KF (Fm-3m), (001) surface, 21.3 Å film
functional: WC
IP: 6.05 eV
observed: KF (Fm-3m): ionisation energy = 10.44 eV (photoelectric threshold)

MoReS4 (No. 12)
functional: LDA
remark: doubtful: it includes the strain energy of another functional's geometry
heat of formation: -0.89 eV/atom

(010)-oriented ordered Cd0.2Hg0.4Zn0.4Te surface (No. 44), 8.9 Å slab
functional: r2SCAN
electron affinity (EA): 4.02 eV

Cu3Au-type HfIr3
functional: PBE
electronic density of states near the Fermi level (within about 0.4 eV): 0.718 states/eV per atom

Hf3ZrSe2S2Te4 (Cm)
functional: LDA
remark: doubtful: it includes the strain energy of another functional's geometry
enthalpy of mixing ΔH_mix from the Cm end members Hf3ZrSe4Te4 and Hf3ZrS4Te4: 1.060 meV atom⁻¹

PtTe (No. 166), P_Te center, (0001)-oriented, in-plane biaxial strain of +1%, 1 of 14 sites doped
functional: PET-OMat-S (machine-learned potential)
ΔE_sub: 0.16 eV

filled skutterudite LaOs4As12, Ge_As center, 1/24 substitution
functional: r²SCAN+D3(BJ)
electronic density of states near the Fermi level (within about 0.4 eV): 0.369 states/eV per atom

(001)-oriented YbSi surface (No. 63), 5.8 Å slab
functional: r²SCAN+rVV10
workfunction: 3.59 eV

ordered AlSe0.5S0.5 (No. 187), Sb_Se center, (0001)-oriented, in-plane biaxial strain of -2.25%, 1 of 8 sites doped
functional: PBEsol0
remark: doubtful
calculated width of the largest electronic gap close to E_F: 0.418 eV
total spin magnetic moment of the cell: 0.000 μ_B
maximum atom-resolved spin moment: 0.000 μ_B

ordered AgIn0.5Ga0.5Te2 (No. 82), Sn_Ga center, 1/5 substitution
functional: PBEsol
remark: doubtful
total spin magnetic moment of the cell: 0.244 μ_B
maximum atom-resolved spin moment: 0.029 μ_B

GeO2, (101) film, about 7 Å thick
functional: HSE06
IP: 8.61 eV

WPt (No. 123), neutral V_W center, 32-atom host supercell
functional: PBE
average outward movement of the atoms coordinating the defect site: -0.013 angstrom
maximum host-atom displacement: 0.044 angstrom

(10-10)-oriented NaHg2 surface (No. 191), 4.5 Å slab
functional: PBE
remark: doubtful
electronic density of states near the Fermi level (within about 0.2 eV): 0.298 states/eV per atom

Ba2OS (No. 166), neutral O_i center, 28-atom host supercell
functional: PBEsol
maximum host-atom displacement: 0.288 angstrom

ordered InGa0.5Al0.5O3 (No. 187), F_O center (next to 3 Al), 16.7% F-doped
functional: r2SCAN
lattice parameter a: 3.413 angstrom
cell length c: 11.87 angstrom
mean distance between the dopant and its 3 nearest neighbours: 1.970 angstrom
change in average atomic volume: 6.596 %

Li3AuH4O4 (No. 8), 2D form, 1-layer
functional: PBE+D3(BJ)
remark: doubtful
IP: 3.78 eV